DFT results

(010) Cu1 Ir1 O12 Pt2 Ru2 surface (Cmmm), slab: large | r2SCAN | r2SCAN-calculated adsorption energy E$_{ads}$ for NH$_3$: -2.07 eV